Pd<sub>4</sub>Cu<sub>3</sub>Si (I4/mmm, No. 139) / r2SCAN / density of states at the Fermi energy: 0.30 per eV per atom
Sc<sub>2</sub>AgGa<sub>3</sub> (Fmmm, No. 69) / r2SCAN / density of states at the Fermi energy: 0.55 per eV per atom
CaInAs (P4/nmm) / r2SCAN+rVV10 / density of states at the Fermi energy: 0.28 per eV per atom
IrInGa<sub>2</sub> (Cmcm, No. 63) / r2SCAN / density of states at the Fermi energy: 0.29 per eV per atom
Y<sub>3</sub>Ga<sub>3</sub>AlGe<sub>2</sub> (P-62m, No. 189) / r2SCAN / density of states at the Fermi energy: 0.36 per eV per atom
Sr<sub>2</sub>PdAu<sub>3</sub>Al<sub>4</sub> (P-4m2, No. 115) / r2SCAN / density of states at the Fermi energy: 0.45 per eV per atom
Mg<sub>3</sub>HfRh<sub>4</sub> (R-3m, No. 166) / r2SCAN / density of states at the Fermi energy: 0.39 per eV per atom
AgPd<sub>2</sub>Te<sub>4</sub> (P2/m, No. 10) / r2SCAN+rVV10 / density of states at the Fermi energy: 0.40 per eV per atom
Ni<sub>7</sub>Ir (Fm-3m, No. 225) / r2SCAN / density of states at the Fermi energy: 1.27 per eV per atom
TlHg<sub>3</sub>Se<sub>2</sub> (C2/m, No. 12) / r2SCAN+rVV10 / density of states at the Fermi energy: 0.003 per eV per atom
Fe<sub>4</sub>Ni<sub>3</sub>Pt (Pmma, No. 51) / r2SCAN / density of states at the Fermi energy: 0.65 per eV per atom
PuCdSb<sub>2</sub> (P4/nmm, No. 129) / r2SCAN+rVV10 / density of states at the Fermi energy: 0.57 per eV per atom
NiPt<sub>8</sub>Au<sub>2</sub> (C2/m, No. 12) / r2SCAN / density of states at the Fermi energy: 0.94 per eV per atom
Zr<sub>2</sub>Ni<sub>9</sub>Sb (P4/mmm, No. 123) / r2SCAN / density of states at the Fermi energy: 0.36 per eV per atom
CoPd<sub>5</sub>Te (P4/mmm, No. 123) / r2SCAN / density of states at the Fermi energy: 0.34 per eV per atom
SbAs<sub>2</sub>Se<sub>6</sub> (C2/c, No. 15) / r2SCAN+rVV10 / density of states at the Fermi energy: 0.28 per eV per atom